First-principles data

Crystal & System & Functional & Remark & ⁷¹Ga quadrupolar coupling constant C_Q [MHz] & EFG tensor asymmetry \\
\hline
amorphous InGaZnO4 & Ga atom (bonded to 6 O; to 5 O without the defect; 3.61 Å from the defect) at an O vacancy (charge 0; the missing O was bonded to 3 In and 1 Zn; nearest metals In at 1.5 Å, In at 2.0 Å, In at 2.4 Å, Zn at 2.5 Å and Zn at 3.1 Å) & r2SCAN meta-GGA & such values missed their lab check; a learned potential made the glass & -23.1 & 0.03 \\